First-principles data

At the optB88-vdW level, a (100)-cut slab of SrSiAs2O8 (film thickness ~12 Å, plane indexed on the ordered lattice) shows a work function of 7.50 eV.

At the r2SCAN+rVV10 level, Pt incorporated on the Pd sublattice in TiPdTe4 in No. 164 (1 in every 4 substituted) shows a substitution energy E_sub of -0.35 eV.

At the r²SCAN level, the (11-20) surface of Mg2Cd3S3Se2 in R3m (4.1 Å film) shows a VBM depth below vacuum of 6.30 eV.

At the HSE12s level, the (010) surface of La3PSe2 in C2/m (6.4 Å film) shows a calculated Eg of 0.00 eV.

According to HSE, As incorporated on the Ge sublattice in Y8CGe3Te4 in No. 166 (1 in every 6 substituted) has a calculated energy gap between occupied and unoccupied states of 0.000 eV.

At the HSE level, the (001) surface of MgScZn3 in No. 63 (8.7 Å slab) shows a DOS within ~0.2 eV of EF of 0.554 states/eV per atom.

At the mBEEF level, Ir2AlInO8 in No. 2 shows an average volume per atom of 10.8 Å3/atom.

According to SCAN, Al5P2As2Sb in No. 8 (remark: doubtful: it includes the strain energy of another functional's geometry) has an enthalpy of formation of -0.55 eV atom⁻¹.

At the GGA-PBEsol level, N incorporated on the S sublattice (site 2 of 7) in Pt3SnSeS7 in No. 1 (1 in every 28 substituted) shows a total spin magnetic moment of the cell of 1 μB and a largest on-site spin moment of 0.741 μB.

According to HISS, the (010) surface of Ti2NbMo3 in Amm2 (8.7 Å film) has a calculated Eg of 0.00 eV.

At the DFT-LDA level, the neutral Sb vacancy (site 3 of 6) in Sb6Se2Te7 in No. 8 (supercell size: 45 atoms, reference: pure elements) (remark: doubtful: it includes the strain energy of another functional's geometry) shows a ΔEf of 1.73 eV.

According to GGA-PBEsol, a neutral Ag vacancy (next to 8 Ag, 3 Mg and 1 Y) in MgYAg6 in C2/m (32-atom cell, from the pure elements) has a ΔEf of 0.94 eV.

At the PET-MAD-S 1.6 (machine-learned potential) level, BaPtZn in No. 194 shows a Voigt–Reuss–Hill shear modulus of 21.25 GPa, a Hill-averaged Young's modulus of 56.58 GPa, a c11 of 100.4 GPa, a c12 of 58.41 GPa, a c13 of 35.69 GPa and a c33 of 65.72 GPa.

At the HISS level, a (101) film of VPd3Cu2 (about 13 Å thick ({301} on the underlying tetragonal axes), with Au for the outermost Cu) shows a work function of 4.66 eV.

According to DFT-LDA, Ge incorporated on the As sublattice (site 4 of 6) in InAl4BAs6 in No. 156 (1 in every 24 substituted) has a calculated energy gap between occupied and unoccupied states of 0.000 eV.

According to r²SCAN, the (11-20) surface of Ti2WMoC4 in R3m (6.1 Å film) has a surface energy of 2.94 J/m2.

According to GGA-PBEsol, the (110) surface of NbMoPt4 in No. 47 (4.5 Å slab) has a DOS within ~0.2 eV of EF of 0.706 states/eV per atom.

At the DFT-LDA level, the (010) surface of NiV2S4 in No. 12 (4.8 Å slab) shows a work function of 5.37 eV.

According to DFT-LDA, CrGeO4 in I41md has a DOS within ~0.4 eV of EF of 0.204 states/eV per atom, a spin polarization near EF of 99.45 % and a largest on-site spin moment of 2.122 μB.

According to r²SCAN, Mg3Au2Ge4 in No. 12 (remark: doubtful) has a DOS within ~0.4 eV of EF of 0.289 states/eV per atom.

At the GGA-PBEsol level, Co3AlCu3 in No. 8 shows a magnetic moment per atom of 0.69 Bohr magnetons per atom.

At the rMS-RPBEl level, NbWCN in No. 8 shows a DOS within ~0.4 eV of EF of 0.181 states/eV per atom.

According to r²SCAN, IrGeSe in P21 has a shortest interatomic distance of 2.395 Å.

At the HSE level, the neutral Te self-interstitial in Ba2Bi2O2Te3 in No. 12 (27-site supercell) shows a calculated largest Eg near the Fermi energy of 0.986 eV and a calculated energy gap between occupied and unoccupied states of 0.986 eV.

At the GGA-PBEsol level, CrCdO6I in P312 (remark: not the ground state) shows a magnetic moment per atom of 0.32 Bohr magnetons per atom.

At the EAM (force field) level, the (001) surface of Pd6Au5Ag in No. 10 (6.9 Å slab) shows a surface energy of 1.26 J/m2.

According to optB88-vdW, an atomically thin sheet of WMoTe4 in No. 31 (1-layer-thick film) has a work function of 4.64 eV.

At the GGA-PBEsol level, the (10-10) surface of Zr3Pt2AuAl3 in No. 189 (17.7 Å slab) shows a DOS within ~0.2 eV of EF of 0.590 states/eV per atom.

According to DFT-LDA, the (010) surface of HgZnSSe in No. 6 (10.1 Å slab) has an EA of 4.79 eV.

According to AM05, BaSrSn3O8 in No. 8 (remark: doubtful: it includes the strain energy of another functional's geometry) has an energy relative to the composition-weighted average of Ba2Sn3O8 and Sr2Sn3O8 in their C2/m forms of 7.706 meV per atom.

At the r2SCAN+D3(BJ) level, a neutral O vacancy (site 2 of 3) in BaSnNb2O8 in P-1 (36-atom cell, from the pure elements) (remark: doubtful: it includes the strain energy of another functional's geometry) shows a ΔEf of 5.84 eV.

At the WC level, the (11-20) surface of MgCdHg2Te4 in No. 160 (4.6 Å slab) (remark: doubtful: it includes the strain energy of another functional's geometry) shows a surface energy of 0.28 J/m2.